crystalline MoC–HfSiO₄ interface; r2SCAN (remark: a learned potential made the glass); work function of the parted electrode: 4.225 eV; unrelaxed work of separation: 0.735 J/m²
largely disordered Tl–HfO₂ interface; r2SCAN (remark: a learned potential made the glass); work function of the parted electrode: 3.557 eV; unrelaxed work of separation: 0.249 J/m²